First-principles data

Task: estimate the r²SCAN+rVV10 result for a tin adatom on copper (111).
Answer: d(ad–Cu), shortest, most stable site 2.58 Å, adsorption height at the most stable site, measured from the clean surface's topmost atom 2.09 Å, Bader charge in the ground-state adsorption site 0.37 e, absolute Hirshfeld spin moment of the adatom at its most stable site 0.00 μ_B and hcp-site energy referenced to the fcc site 0.038 eV